Within DD-PBE0 on HSE06 geometries, a C interstitial defect in elemental silicon (charge -1, spin 1/2, about Cs symmetry, nucleus: Si with 1 C at 1.76 Å and 2 Si at 2.28 Å, with the most spin) (remark: the isotropic part lacks core polarization) is found to have an isotropic ²⁹Si hyperfine parameter A_iso of -101 MHz and an anisotropic ²⁹Si hyperfine constant b (A∥ = a + 2b) of -37.6 MHz.
A F substitutional on C paired with a Si vacancy defect in 4H-carborundum (4H polytype, charge +2, spin 3/2, on the hexagonal site of Si and the quasi-cubic site of C, about Cs symmetry, nucleus: Si with 4 C at 1.84 to 1.89 Å, 1.84 Å from the atom with the most spin) was studied in r2SCAN on HSE06 geometries (remark: a state with opposed spins is lower; not HSE06's ground state; the isotropic part lacks core polarization), where its isotropic ²⁹Si hyperfine parameter A_iso equals 12.0 MHz and its anisotropic ²⁹Si hyperfine constant b (A∥ = a + 2b) equals 0.25 MHz.